Calculated properties

At the r²SCAN level, ZnO:La (P6₃mc) with [La] = 5.9×10²⁰ cm⁻³ (1.39% of Zn sites) (neutral impurities periodically arranged on sites of 3m symmetry, cell dimensions from r2SCAN for the undoped crystal) (remark: not checked against measurements) shows an average bond length around La of 2.262 Å, a distance from La to its closest neighboring atom of 2.254 Å, a longest La nearest-neighbor bond length of 2.286 Å, a La off-center displacement of 0.07 Å and a mean radius R_1 of the replaced atom's first coordination shell in the dopant-free host of 1.973 Å.